{"compound": "shorted FeCAP made of (111)-oriented Pca21 Hf0.5Zr0.5O2 and Ru(0001) electrodes", "system": "6 cation planes thick, ordered alloy, hcp Ru strained to fit the film, abrupt single-domain model, polarization counted from cubic fluorite, polarized from bottom to top, with one O vacancy just above cation plane 4 from the bottom (by its place in the cubic fluorite), on a site that is threefold in the bulk, one per 45 Å², neutral cell", "method": "PBEsol on r²SCAN+rVV10 geometries", "remark": "not checked against measurements; an energy is sensitive to spin", "vacancy formation energy (relative to O2 at 0 K, uncorrected) [eV]": 6.05}